## hydroxyl-covered α-Al2O3(0001) surface bearing 15.3 bridging OH groups nm⁻², reaction O-H* + (O)2HfCl2* → (O)3HfCl* + HCl (later ligand exchange; following O-H* + HfCl4 → O-HfCl3* + HCl and then O-H* + O-HfCl3* → (O)2HfCl2* + HCl; the grafted Hf is bonded to two O and one OH of the surface), 1.37 nm² slab cell
ωB97M-V//r2SCAN+rVV10 results
remark: r2SCAN+rVV10 missed its lab check on barriers; a lower path may exist; may be largely strain; the saddle may be that of another motion
activation energy Ea: 2.07 eV
reverse activation energy from an intermediate: 0.05 eV

## OH-terminated SiO2(101) (α-cristobalite, single silanols, 4.9 OH nm⁻²), etch step (*NH)2(*O)SiF + HF(g) + HF(g) → (*NH)2SiF2 + *OH + HF(g) (HF breaking the Si-O back bond, with a second HF as the proton's relay; NH in place of two of the site's O neighbours), periodic slab with a lateral area of 1.63 nm²
HSE06-D3(BJ)//r2SCAN+rVV10 results
remark: not checked against measurements; a better way to the gas may need less
desorption energy E_des of the volatile product: 0.49 eV

## V_Ge center in the near-interface region of SiO2-on-Si0.5Ge0.5(001) with Si0.5Ge0.5 strained in plane to Si, 9.1 Å deep in Si0.5Ge0.5 from interface 2, site coordinated by 2 Ge and 2 Si
HISS results
remark: one site in one model; one charge is only metastable; the same calculation in HSE06 missed its lab check
(+1/0) charge transition level above the VBM of Si0.5Ge0.5: -0.08 eV
(-3/-4) charge transition level above the VBM of Si0.5Ge0.5: 1.64 eV

## o-ZrO2 (Pca2₁, polar), (101) film, +1% biaxial strain, homogeneous switching via the tetragonal phase
DFT (PBEsol) results
remark: the same calculation in r2SCAN+rVV10 missed its lab check; real films switch at far lower fields
intrinsic coercive field from the maximum slope of the switching path, forward: 10.0 MV/cm
intrinsic coercive field for backward switching, from the steepest slope of the energy path: 10.0 MV/cm

## aqueous-phase reaction Si(C6H5)(OH)2-OSiH3 + HF breaking the Si-O bond (cluster model of a low-k film or silane monolayer), 3 additional explicit H₂O, etchant at 1 mol L⁻¹, associative reaction path
ωB97M-V/SMD//B3LYP-D4 results
remark: this method missed its lab check; in ωB97M-V/SMD it lies below a neighboring minimum, so is no barrier from that side
Gibbs free energy of the second transition state (H transfer) relative to the separated reactants at 25 °C: 38.7 kJ/mol

## gas-phase dissociative electron attachment e⁻ + V(NtBu)H3 → V(NtBu)H2⁻ + H
B2GP-PLYP-D3(BJ)//ωB97X-D3(BJ) results
remark: not checked against measurements
thermochemical threshold at 0 K: 1.47 eV

## GaMe3 adsorbed on GaN(10-10), with one NH2 on each top Ga and one H on each top N, 1.01 intact molecules per nm²
r2SCAN+rVV10 results
length of the shortest adsorbate-to-surface Ga-N bond: 2.12 angstrom
largest Ga-C bond length change upon adsorption: 0.043 angstrom

## CH3Cl adsorbed on Mo/Si-terminated tetragonal MoSi2(110)
detailed balance with unit sticking on rev-vdW-DF2 results
remark: this method missed its lab check on binding energies
base-10 logarithm of the desorption rate constant in s⁻¹ at 200 °C: 8.0
base-10 logarithm of the desorption rate constant in s⁻¹ at 300 °C: 9.2
base-10 logarithm of the desorption rate constant in s⁻¹ at 400 °C: 10.0

## Si(OH)3-Si(SiH3)3 in water, before the bond indicated by the dash is attacked
ωB97M-V/SMD//B3LYP-D4 results
Si–Si(leaving group) Wiberg bond index: 0.87
IAO partial charge of the central Si: 1.59 e
IAO charge on the leaving Si: -0.30 e
highest occupied MO energy: -9.661 eV
LUMO eigenvalue (state may have diffuse character): 0.694 eV

## N on O's site near the interface of amorphous HfO2 on amorphous InGa3Zn2O8, 6.4 Å into the amorphous InGa3Zn2O8 from interface 1, at a site bonded to 2 Ga + 1 In
HSE06 hybrid DFT results
remark: one site in one model; this method missed its lab check
Fermi level above the amorphous HfO2 VBM at which charge states 0 and -1 have equal formation energy: 1.38 eV
thermodynamic transition level (0/-1), energy below the conduction band minimum of amorphous HfO2: 4.17 eV

## RuSi (Pm-3m), compressive loading in the [111] direction, uniaxial stress state
r2SCAN meta-GGA results
remark: past the first instability in r2SCAN
strain energy at 12% compressive strain: 272.0 meV atom⁻¹
strain energy at 14% compressive strain: 421.9 meV atom⁻¹
strain energy at 16% compressive strain: 623.0 meV atom⁻¹
strain energy at 18% compressive strain: 884.9 meV atom⁻¹
strain energy at 20% compressive strain: 1218.3 meV atom⁻¹
strain energy at 22% compressive strain: 1632.9 meV atom⁻¹

## diamond (C), Hg at a substitutional site, +1 charge state, S = 3/2, nearly tetrahedral (Td) symmetry
HSE06 hybrid DFT results
integrated spin density summed over all C sites: 2.62 electrons
integrated spin density summed over all Hg sites: 0.38 electrons

## AlTi2N (P6_3/mmc), Re diffusing by the vacancy mechanism, substituting for Al, as a complex with a vacant Al site
r2SCAN meta-GGA results
remark: this method missed its lab check
activation energy of diffusion at a fixed vacancy concentration: 1.18 eV

## Sr-Si co-doped wurtzite GaN with 25% Sr and 25% Si on the cation sites, no applied stress, one quasirandom Ga24Sr12Si12N48 supercell, single-domain homogeneous reversal by way of the h-BN-type structure
r2SCAN+rVV10 results
transition-state volume per cation: 25.87 Å3
axial ratio c/a at the transition state: 1.365
calculated band gap (at the transition state): 0.80 eV

## MgZnO2:In (space group Pmc2₁) with In substituting 12.5% of Zn, [In_Zn] = 2.6×10²¹ cm⁻³, ordered alloy, periodic dopants in charge state q = 0, undoped lattice parameters from r2SCAN, w/o SOC
HSE06 on r2SCAN geometries results
remark: this method missed its lab check
calculated electron-induced band gap change in the pristine host (jellium model, equal carrier density): -0.304 eV
upward shift of the absorption onset energy (pristine host, same electron density, uniform neutralising background): 1.417 eV
electron optical mass in the jellium-doped pure host at equal carrier density: 0.547 m0
bare plasma energy of the jellium-doped host at the same electron density: 2.58 eV

## OH/Si(111) at 1 ML coverage (one OH atop each surface Si), band of the Si-O stretch of OH bonded to Si (the higher in wavenumber of 2 such; one mode per cell) at the reacting site before the step O-H* + HfCl4 → O-HfCl3* + HCl, lateral cell size 1.2 nm²
rev-vdW-DF2 results
remark: an idealized termination
⟨d⟩ of the stretching bonds: 1.688 angstrom

## thermal ALD of Mo on Mo(110) from MoCp2Cl2, then HI, then H2, doses: 10 Pa for 2 s then 100 Pa for 10 s then 100 Pa for 10 s, with 5 s purges
a mean-field microkinetic model on optB88-vdW//rev-vdW-DF2 (worse than guessing on published processes) results
remark: this model missed its lab check; the precursor already loosens a ligand as it lands; the model has no sink for the precursor's carbon, so any that stays limits growth; no growth of Mo, with solid MoC favoured; that may be false, as this functional puts deposition too far uphill
net number of Mo atoms deposited per unit area per cycle at 200 °C: 0.00 atoms/nm²

## Si0.5Ge0.5(100) bearing OH at the Si end and H at the Ge end of each dimer, zigzagging along the dimer row, band of the rock of CH3 bonded to Si (the highest in wavenumber of 3 such; 3 modes per cell) at the reacting site after the step O-H* + SiMe3(NMe2) → O-SiMe3* + HNMe2, lateral cell size 1.2 nm²
r2SCAN+rVV10 results
remark: not checked against measurements; one random arrangement of the alloy; the product may have lower forms
integrated IR absorption intensity per cell, polarised along the surface normal: 51 km/mol

## amorphous In-Ga oxide (In:Ga = 1:2), O atom (bonded to 1 In and 2 Ga; 3.85 Å from the defect) at an O vacancy (charge +2; the missing O was bonded to 1 In and 2 Ga; nearest metals Ga at 2.1 Å, Ga at 2.2 Å, In at 2.9 Å, In at 3.3 Å and Ga at 3.4 Å)
HSE06 on r2SCAN geometries results
remark: such values missed their lab check; a learned potential made the glass
electric quadrupole coupling constant C_Q of the O-17 nucleus: 5.83 MHz

## Cl-Ge(100)(2×1) with one Ge-Cl bond on each dimer atom, one impact of a neutral 50 eV Ar atom, incident along the surface normal, impact point 0.1 Å from the centre of the widest gap among the topmost atoms, path 0.09 Å from Ge at 2.6 Å below the top and 1.91 Å from Ge at 4.0 Å below the top, substrate at 0 K, depths relative to the highest host atom, positive downward
r2SCAN molecular dynamics results
remark: one trajectory, not a mean
change in potential energy ΔU at t = 0.8 fs: -0.03 eV
change in potential energy ΔU at t = 5 fs: 0.05 eV
change in potential energy ΔU at t = 9.2 fs: 0.37 eV
change in potential energy ΔU at t = 13.4 fs: 0.89 eV
change in potential energy ΔU at t = 17.6 fs: 1.09 eV
change in potential energy ΔU at t = 21.9 fs: 0.77 eV

## AlCo (Pm-3m), interstitial P, energetically preferred site, P with 4 Co and 4 Al neighbors
r2SCAN meta-GGA results
remark: run without spin, though r2SCAN would give the crystal moments
ħω_min of the three P normal modes (frozen host): 45 meV
energy quantum of the second-highest of the three localised phosphorus vibrations with the host held fixed: 60 meV
highest vibrational mode energy ħω of P (host atoms fixed): 64 meV

## amorphous Ga2O3, Ga atom (bonded to 4 O; 3.03 Å from the defect) at an O vacancy (charge +2; the missing O was bonded to 3 Ga; nearest metals Ga at 2.4 Å, Ga at 2.7 Å, Ga at 2.8 Å, Ga at 3.0 Å and Ga at 3.0 Å)
HSE06 on r2SCAN geometries results
remark: such values missed their lab check; a learned potential made the glass
C_Q (e²qQ/h) of ⁷¹Ga: 25.7 MHz

## a-In-Zn-O (cation ratio In:Zn = 2:1), Zn atom (bonded to 5 O at 1.98 to 2.40 Å), undefected host, quenched structure no. 4
LAK on r2SCAN geometries results
remark: such values missed their lab check; a learned potential made the glass
C_Q (e²qQ/h) of ⁶⁷Zn: -17.1 MHz

## MoCl5 adsorbed on bare Ti(0001), coverage 0.84 per nm², reacted: split into MoCl2 (on Ti) and 3 × Cl (on Ti), 3 Mo-Cl bonds opened
rev-vdW-DF2 results
remark: the same calculation in r2SCAN+rVV10 missed its lab check; the program warned about an electronic state; other products may be lower
energy of reactive adsorption from the gas phase, negative for exothermic adsorption: -11.88 eV

## Ga7AlAs8 (F-43m), Sr on Ga's site, an ordered alloy, on the 24g site with 4 As neighbours at a mean 2.46 Å
r2SCAN meta-GGA results
Bader charge on Sr for defect charge state q = 0: 1.40 e
Bader charge on Sr for defect charge state q = -1: 1.41 e

## gas-phase protolysis MoH2Cp2 + (CH3)3CNH2 → MoH((CH3)3CNH)Cp2 + H2
ωB97M-V//ωB97X-D3(BJ) results
remark: this method missed its lab check on activation energies
enthalpy barrier at 298 K with respect to the free reactants on the singlet potential energy surface: 275.3 kJ/mol

## NbAl3 (I4/mmm), Cl trapped at a vacancy of Nb, Cl next to 8 Al, including the vacancy's formation, Cl taken from HCl with release of H2, removed Nb referred to the pure element
RPBE on rescaled r2SCAN geometries results
remark: not checked against measurements
solution energy E_sol excluding zero-point energy: 4.00 eV
ZPE-corrected solution energy (ZPE from r2SCAN): 3.99 eV

## GaP (F-43m) with Cd on 3.12% of the Ga sites (7.7×10²⁰ cm⁻³), periodic array of neutral dopants, at the undoped r2SCAN lattice, no spin-orbit coupling
TASK on r2SCAN geometries results
remark: not checked against measurements
Fermi level penetration into the valence band (rigid bands of the pure host, same hole density): 0.229 eV
DOS at the Fermi level in the rigid-band approximation (undoped host, same hole density): 5.2e+21 per eV per cm³

## HfAl2O5 with an amorphous structure, reaction Al-O + H2 → Al-H + H-O of one molecule with one Al-O bond, lowest value found among bonds of this type
rev-vdW-DF2 on r2SCAN+rVV10 geometries results
remark: the same calculation in r2SCAN+rVV10 missed its lab check on reaction energies; a learned potential made the glass; the search is unsure in glasses with a metal; the attacked bond doesn't fully break
ΔE_rxn (vs. free molecule + empty glass, negative = favourable): 0.74 eV

## MoO2Cl2 + Ga(CH3)3 → MoO2(CH3)Cl + Ga(CH3)2Cl ligand-exchange transition state in the gas phase, singlet reaction channel
ωB97X-D3(BJ) results
magnitude of the imaginary wavenumber: 109 cm-1
r_O–Ga (extra reactant–reactant bond): 2.21 angstrom
MBO of the extra O–Ga bond between the two reactants: 0.18
net charge of the first reactant fragment from Hirshfeld population analysis: 0.06 e

## HfZrO4 (Pc), N on O's site next to N on O's site, an ordered alloy, in its lowest form at each charge
HSE06 hybrid DFT results
remark: the spin is unsure; not checked against measurements
lowest principal elastic dipole moment at charge +2 and EF = Ev (positive sign: defect expands the lattice): 5.9 eV
middle of the three eigenvalues of the elastic dipole P, charge state q = +2, Fermi level pinned at the VBM, P > 0 for expansion: 9.4 eV
P_max(q = +2, EF = E_VBM), largest eigenvalue of the elastic dipole tensor (positive = expansion): 16.5 eV

## aqueous oxidation of the Ge-Ge bond of Ge(OGeH3)2(GeH3)-GeH3 (a cluster model of germanium under its native oxide) by HO2⁻, stepwise oxidative pathway, 1 M etchant, 3 added explicit waters
LC-ωPBE-D3(BJ)/SMD//B3LYP-D4 results
remark: this method missed its lab check
G_rel of the reactant complex (RC) at 25 °C, with the infinitely separated reactants set to zero: 21.2 kJ/mol
Gibbs energy of the addition intermediate at 25 °C measured from the isolated reactants: 20.8 kJ/mol
ΔG(isolated reactants → TS2) at 25 °C (Ge-O forms while Ge-Ge and O-O break in TS2): 100.6 kJ/mol
product-complex free energy at 25 °C, referenced to the free reactants: -364.5 kJ/mol